Simulation summary

formula & symmetry & functional & density of states at the Fermi level with spin-orbit coupling [per eV per atom] \\
\hline
Mg2HfPd3 & No. 123 & DFT (r2SCAN) & 0.47 \\